compound	space group	system	functional	remark	result
cobalt aluminide (CoAl)	Pm3̄m, No. 221	compressed along the [100] axis, cell otherwise free to relax	r2SCAN	run without spin, though a magnetic state lies lower at the highest stress	stiffness of the softest long-wavelength acoustic wave (at 4% compressive strain) 56.5 GPa; stiffness of the softest long-wavelength acoustic wave (at 6% compressive strain) 24.1 GPa
amorphous In-Zn oxide (In:Zn = 1:3)	-	O atom (of a hydroxyl; neighbours Zn at 2.02 Å (which has 4 O), Zn at 2.06 Å (4 O), In at 2.20 Å (5 O); H at 0.990 Å; 0.99 Å from the defect) at interstitial H (charge +1; as a hydroxyl; nearest metals Zn at 2.4 Å, Zn at 2.4 Å, Zn at 2.6 Å, Zn at 2.6 Å and In at 2.6 Å)	r2SCAN ΔSCF	a learned potential made the glass; without the cell's charged background, about 0.2 eV higher per unit of positive charge	core-level O 1s binding-energy shift (relative to its element's mean in the defect-free film) 1.86 eV
pristine Cu(111)	-	surface Cu atom (bonded to 9 Cu, and to C of the adsorbate; 0.1 Å above the adsorbate-free surface's top heavy atom; one of 3 alike) beside intact adsorbed ScCp3, surface concentration Γ = 1.14 nm⁻²	r2SCAN ΔSCF on r2SCAN+rVV10 geometries	its lab check passed, but had no case like this; partly dissociated, with a bond stretched by over 18%	core-level Cu 2p3/2 binding energy (from the Fermi level, calibrated to one measured line) 932.71 eV; core-level Cu 2p3/2 binding-energy shift (relative to the substrate's own line) -0.10 eV; initial-state part of the Cu 2p3/2 shift (relative to the substrate's own line) -0.16 eV; final-state (screening) part of the Cu 2p3/2 shift (relative to the substrate's own line) 0.06 eV
substitutional Ag on Ti sites at the (113) twin boundary in C54 TiSi₂	-	solute coverage 1.4 nm⁻², axes a < b < c	r2SCAN	not checked against measurements	segregation energy from the same sort of site in bulk TiSi2 (negative if bound) (most stable site) -1.60 eV
clean Si(111)-2×2 with adatoms	-	reaction SiCl4(g) → SiCl3* + Cl* (dissociative adsorption; SiCl3 goes to the Si rest atom and Cl to the Si adatom) at an adatom and the nearest rest atom (bare Si and bare Si), cell area 1.54 nm²	RPBE//r2SCAN+rVV10	r2SCAN+rVV10 missed its lab check on barriers; the saddle may be that of another motion	activation barrier (from the adsorbed state) 0.58 eV; transition-state energy (relative to the separated reactants) 0.82 eV; reverse barrier 2.20 eV; overall barrier (largest rise from any state to a later one) 0.82 eV
clean mixed-dimer InP(001)-(2×4) surface	-	neutral B atom on In's site, 2.77 nm² supercell	HSE06-D3(BJ)//r2SCAN+rVV10	r2SCAN+rVV10 missed its lab check; includes a rearrangement of the surface	segregation energy from the sixth atomic layer to the second atomic layer (a fourfold site next to one cation) (negative if favourable) -0.29 eV
In_Ni in a-Ni₅₅W₄₅	-	mean value over the sites sampled	RPBE on r2SCAN geometries	not checked against measurements; a learned potential made the glass; only 1 site gave a value; sites were chosen for an easy hop of the host's atom	binding energy to a neighbouring Ni vacancy (positive if they attract) -0.37 eV
amorphous In-Ga-Zn oxide (In:Ga:Zn = 3:1:1)	-	In atom (with a share of the trapped electrons; neighbours O at 2.22, 2.25, 2.29 and 2.44 Å; nearest metal Ga at 2.60 Å; 2.46 Å from the defect) at an O vacancy holding one H (charge -1; as H on metal; the missing O was bonded to 4 In; nearest metals In at 2.2 Å, In at 2.3 Å, In at 2.5 Å, In at 2.6 Å and Ga at 3.5 Å)	HSE06 ΔSCF on r2SCAN geometries	not checked against measurements; a learned potential made the glass; it may ionize in a larger cell; metals trap two of the electrons, and in HSE06 such forms are almost never as stable as charge +1; without the cell's charged background, about 0.2 eV higher per unit of positive charge	core-level In 3d binding-energy shift (relative to its element's mean in the defect-free film) -0.19 eV
addition of one SO₄²⁻ to aqueous [Ag(SO₄)(H₂O)₃]⁻, giving [Ag(SO₄)₂]³⁻ with release of 3 H₂O	-	ligand, in any protonation state: sulfate	LC-ωPBE-D3(BJ)/SMD//B3LYP-D4 with no outer waters	the same calculation in ωB97M-V/SMD missed its lab check; the method's mean absolute error on like measurements is 10.4 log units; a structure keeps a stray imaginary mode	log10 of the binding constant at 25 °C 3.8
monoclinic hafnium oxide	P2₁/c, No. 14	C–Sn complex (C_O–Sn_Hf), charge -1, spin 1/2, on the O site with 4 Hf at a mean 2.20 Å, about C1 symmetry, nucleus: O with 3 Hf at 2.08 to 2.26 Å and 1 Sn at 2.34 Å, 2.71 Å from the atom with the most spin	r2SCAN on HSE06 geometries	this charge is never the stable one; in a test radical the isotropic part was over 25% off the all-electron value	isotropic ¹⁷O hyperfine coupling a -15.6 MHz; axial ¹⁷O hyperfine coupling b (A∥ = a + 2b) -4.47 MHz
C_O with added H near the a-Al₂O₃/a-InGaZnO₄ interface	-	a-InGaZnO₄ side of interface 1, d = 1.2 Å	HSE06	one site in one model; one charge is only metastable; the passivant doesn't stay bonded at the defect; includes a wider rearrangement of the stack; its depth differs with its charge; this method missed its lab check	transition level above valence band of amorphous InGaZnO4 (+5/+4) 4.59 eV; transition level above valence band of amorphous InGaZnO4 (+1/0) 3.98 eV
ordered Hf₀.₅Zr₀.₅O₂	Pc, No. 7	La–Mg complex (La_Hf–Mg_Hf), polar orthorhombic phase, Hf and Zr in alternate (001) planes, charge -1, atom: Mg with 7 O at 1.99 to 2.40 Å, part of the defect	r2SCAN ΔSCF	such values missed their lab check, which had only other elements; the frozen core may make Mg's shifts 10 to 20% too large	core-level Mg 2p binding-energy shift (relative to Mg on Hf's site at charge -2) 0.12 eV; initial-state part of the Mg 2p shift (relative to Mg on Hf's site at charge -2) 0.17 eV; final-state (screening) part of the Mg 2p shift (relative to Mg on Hf's site at charge -2) -0.05 eV
single nickel atom substituted into the molybdenum lattice 1.4 Å beneath the (100) face	-	-	BEEF-vdW on rescaled rev-vdW-DF2 geometries	the same calculation in rev-vdW-DF2 missed its lab check on pure metals; reference state: run without spin, though it may be magnetic	segregation energy (from the like site 4.6 Å deep, negative if this site is favored) -0.29 eV
Al(N(CH3)2)3 adsorbed on Al-terminated θ-CuAl2(001) precovered with 2.2 Me-amd per nm²	-	1.83 nm² cell, Me-amd: N,N'-dimethylacetamidinate	rev-vdW-DF2	this method missed its lab check on clean surfaces; the layer rearranges into a higher form than its reference, and a lower one may exist; the layer has a lower arrangement that the search missed	adsorption energy (negative if bound) -1.89 eV; change in adsorption energy from the clean surface (positive if weaker) 0.79 eV
fluorinated monoclinic ZrO₂(1̄11) (F: 18.0 nm⁻²)	-	etch step HF(g) → F (on 1 Zr) + H (on 1 O), with the surface's Zr-F and Zr-F formed, and O-Zr and Zr-F parted (HF splitting its H-F bond, starting over Zr and O), cell area 1.33 nm²	r2SCAN+rVV10	the saddle covers only a later part of the step; the surface is metastable, as it has a lower form	F-H distance at the transition state (a bond that the reaction breaks) 1.20 Å; lower bound on the transition state's imaginary frequency 618 cm-1
SiO₂ on polar GaN surfaces	-	O atom (bonded to 2 Si at 1.56 to 1.66 Å with an angle of 168°; 2.4 Å from the defect's centre; 3.2 Å into the amorphous SiO2 from the interface at the Ga face (0001) of GaN) at an O vacancy (charge +2; 2.5 Å into the amorphous SiO2 from the interface at the Ga face (0001) of GaN) in a stack	r2SCAN ΔSCF on HSE06 geometries	atoms' shifts narrowly missed their lab check; one small model of the interface; a bond of the stack has broken; this charge may be bound only by the small cell	core-level O 1s binding-energy shift (relative to the mean line inside the amorphous SiO2 without the defect) 2.07 eV
MgO	Fm-3m	Ti on Mg's site next to interstitial H, charge 0, spin 1/2, about Cs symmetry, nucleus: H with 1 Ti at 1.62 Å and 3 Mg at 1.84 to 1.88 Å, part of the defect, 1.62 Å from the atom with the most spin	r2SCAN on HSE06 geometries	-	isotropic ¹H hyperfine coupling a -66.7 MHz; axial ¹H hyperfine coupling b (A∥ = a + 2b) 14.8 MHz; net spin on the atom (in its Voronoi cell) 0.006 electrons
ordered Mg₀.₇₅Cd₀.₂₅Te	P4̄3m, No. 215	In atom occupying a Mg lattice site (In_Mg), ordered structure, atoms exchanged with the bulk elements	HSE06	not checked against measurements	formation energy with Fermi level in mid gap 1.29 eV; most stable charge with Fermi level in mid gap 1 e; formation energy with Fermi level at valence band top (charge +1) -0.08 eV; formation energy with Fermi level at valence band top (charge 0) 2.17 eV; formation energy with Fermi level at valence band top (charge -1) 4.45 eV
InN:Sn (P6_3mc, N_Sn = 4.5×10²⁰ cm⁻³, substitutional on 1.39% of the In sublattice)	-	periodically repeated neutral dopants, lattice constants fixed at the undoped r2SCAN values, no SOC	TASK on r2SCAN geometries	not checked against measurements	Fermi level above the conduction band edge (undoped host with as many electrons in jellium) 1.181 eV
a Si vacancy near the interface of Si3N4 on Si(111)	-	4.6 Å into the Si from interface 1, at a site bonded to 4 Si	r2SCAN	one site in one model; one charge is only metastable; a nearby site is lower; a lower state of another sort isn't counted; not converged with the cell's size; the same calculation in HSE06 missed its lab check	transition level above valence band of Si (-1/-2) 1.06 eV
pristine Ag(111)	-	ordered monolayer of the alkyne C6H10 (R-C≡CH → RCC* + ½ H2, R = butyl), coverage 3.97 molecules nm⁻², 2 per surface cell	rev-vdW-DF2	this kind of calculation missed its lab check; such changes were mostly too negative	change in work function on coating -1.47 eV
Mn_Ru at the Σ5 (210)[001] STGB of CsCl-type RuAl	-	one segregated atom for every 1.19 nm² of boundary	RPBE	not checked against measurements	Rice-Wang change in the work of separation per solute atom (negative if embrittling) (solute at its most stable site on either fracture surface) -0.24 eV
Rh adatom on Au(111)	-	-	transition-state theory on PBEsol with r2SCAN+rVV10's prefactor	the same calculation in r2SCAN+rVV10 missed its lab check on barriers; functionals disagree on its spin; only a scale, as the barrier is under 3 kT	rate per path of hopping in the easiest direction (400 °C) 2.1e+11 s⁻¹
rock salt ZnO with Li on 16.7% of the cation sites and Al on 16.7% of the cation sites	-	stress-free, one quasi-random Zn32Li8Al8O48 cell	LDA	the same calculation in r2SCAN+rVV10 missed its lab check	energy relative to the wurtzite phase 48.2 meV per formula unit